Computed values

compound & symmetry & case & functional & density of states within about 0.2 eV of the Fermi level [states/eV per atom] \\
\hline
W8V (100) & #139 & 14.1 Å film & HSE & 0.528 \\